r2SCAN gives the (001) B1 scandium monoselenide surface (21.6 Å thick film) a density of states within about 0.2 eV of the Fermi level of 0.538 states/eV per atom.

PBE gives the (010) orthorhombic WMo2Si6 surface [Immm] (7.8 Å thick film) a density of states within about 0.2 eV of the Fermi level of 0.505 states/eV per atom.

vdW-DF-cx predicts that the (110) tetragonal RuNiAl2 surface [P4/mmm] (6.3 Å thick film) has a density of states within about 0.2 eV of the Fermi level of 0.485 states/eV per atom.

PBEsol gives the (11-20) trigonal Ag2CuAl surface [P3m1] (7.1 Å thick film) (remark: doubtful) a density of states within about 0.2 eV of the Fermi level of 0.267 states/eV per atom.

PBEsol predicts that the (100) tetragonal RhNiAs surface [P4/nmm] (3.6 Å thick film) has a density of states within about 0.2 eV of the Fermi level of 0.808 states/eV per atom.

PBEsol gives the (100) surface of MnP [Pnma] (10.3 Å film) a density of states within about 0.2 eV of the Fermi level of 0.809 states/eV per atom, a spin polarisation near the Fermi level of -14.37 % and a largest spin moment on one atom of 2.017 μB.

WC gives the (110) surface of Cu [Fm-3m] (7.6 Å film) (remark: doubtful) a density of states within about 0.2 eV of the Fermi level of 0.391 states/eV per atom.

vdW-DF-C09 gives the (100) surface of HfZrSi4 [Pmma] (3.7 Å film) a density of states within about 0.2 eV of the Fermi level of 0.589 states/eV per atom.

optB88-vdW predicts that α-chromium has a density of states within about 0.2 eV of the Fermi level of 0.709 states/eV per atom and a mean Fermi velocity of 5.426 10⁵ m/s.

PBEsol gives the (10-10) surface of HfRe2 [P63/mmc] (4.5 Å film) a density of states within about 0.2 eV of the Fermi level of 1.504 states/eV per atom.

PBEsol predicts that orthorhombic FeNiB2 [Pmn21] (remark: doubtful) has a density of states within about 0.2 eV of the Fermi level of 0.378 states/eV per atom.

LDA (VWN) gives a (110) slab of aluminum (thickness ~10 Å, Ni replacing the outermost Al atoms) a density of states within about 0.2 eV of the Fermi level of 0.502 states/eV per atom.

PBEsol gives the (001) monoclinic TiSiGe surface [P2/c] (4.2 Å thick film) a density of states within about 0.2 eV of the Fermi level of 0.510 states/eV per atom.

PBE predicts that the (110) alpha-tungsten surface (11.3 Å thick film) has a density of states within about 0.2 eV of the Fermi level of 0.689 states/eV per atom.

LDA predicts that a (010) slab of ordered Ni2Ge0.5Si0.5 (around 10 Å in thickness, indices relative to the ordered structure's axes, outermost Ge exchanged for Ti) has a density of states within about 0.2 eV of the Fermi level of 0.673 states/eV per atom.

LDA predicts that a 2D sheet of SnGeH has a density of states within about 0.2 eV of the Fermi level of 0.054 states/eV per atom.

PBEsol gives the (100) tetragonal lutetium nickel borocarbide surface [I4/mmm] (6.9 Å thick film) a density of states within about 0.2 eV of the Fermi level of 0.500 states/eV per atom.

r2SCAN predicts that hexagonal ThAg2 [P6/mmm] (remark: doubtful) has a density of states within about 0.2 eV of the Fermi level of 0.491 states/eV per atom.

PBEsol predicts that the (0001) hexagonal ReFe3 surface [P63/mmc] (8.1 Å thick film) has a density of states within about 0.2 eV of the Fermi level of 1.179 states/eV per atom, a spin polarisation near the Fermi level of -1.20 % and a largest spin moment on one atom of 1.710 μB.

PBEsol predicts that the (100) orthorhombic SnPbGe2 surface [Pmn21] (6.6 Å thick film) has a density of states within about 0.2 eV of the Fermi level of 0.390 states/eV per atom.

PBEsol predicts that a (100) slab of ZrGa3 (thickness ~10 Å, Si replacing the outermost Ga atoms) has a density of states within about 0.2 eV of the Fermi level of 0.320 states/eV per atom.

LDA gives trigonal MoAlSi [P3212] a density of states within about 0.2 eV of the Fermi level of 0.520 states/eV per atom.

PBE gives the (110) surface of CoFe [Pm-3m] (9.9 Å film) a density of states within about 0.2 eV of the Fermi level of 0.620 states/eV per atom, a spin polarisation near the Fermi level of -53.05 % and a largest spin moment on one atom of 2.853 μB.

PBE predicts that a (100) slab of Al2Cu (thickness ~9 Å, In replacing the outermost Al atoms) has a density of states within about 0.2 eV of the Fermi level of 0.536 states/eV per atom.

PBEsol predicts that the (001) tetragonal molybdenum digermanide surface (4.1 Å thick film) has a density of states within about 0.2 eV of the Fermi level of 1.325 states/eV per atom.

PBEsol predicts that the (100) monoclinic TiTaGe2Si2 surface [C2] (6.4 Å thick film) has a density of states within about 0.2 eV of the Fermi level of 0.544 states/eV per atom.

r2SCAN gives the (111) L12 Pd3Fe surface (11.0 Å thick film) (remark: doubtful) a density of states within about 0.2 eV of the Fermi level of 0.705 states/eV per atom and a spin polarisation near the Fermi level of -48.73 %.

PBE predicts that hexagonal W2CSi [P-6m2] has a density of states within about 0.2 eV of the Fermi level of 0.324 states/eV per atom and a mean Fermi velocity of 4.877 10⁵ m/s.

PBE+D3(BJ) predicts that a 2D sheet of tetragonal SnCuO2 [P4mm] (4 layers thick) (remark: doubtful) has a density of states within about 0.2 eV of the Fermi level of 0.408 states/eV per atom.

WC gives the (001) MoSi2-type Hf2Cu surface [I4/mmm] (5.6 Å thick film) a density of states within about 0.2 eV of the Fermi level of 2.325 states/eV per atom.

LDA gives a (101) film of Hf2Si (about 10 Å thick, with Al for the outermost Si) a density of states within about 0.2 eV of the Fermi level of 0.812 states/eV per atom.

LDA gives a (11-20) slab of LiPt (slab thickness of about 8 Å) a density of states within about 0.2 eV of the Fermi level of 0.525 states/eV per atom.